Calculated properties

* amorphous SiO2 with free OH at a surface density of 1.4 groups/nm², one impact of a neutral 35 eV Ar atom, at normal incidence, lateral offsets 0.34 Å from O (0.6 Å down from the top) and 1.46 Å from Si (1.2 Å down from the top), surface at 0 K, at F_max on the projectile: r2SCAN molecular dynamics (remark: one trajectory, not a mean; a learned potential made the glass) force on the projectile 31.3 eV/Å, distance from the projectile to the nearest O atom 1.55 Å, depth of the projectile (below the host's highest atom, negative above it) -0.61 Å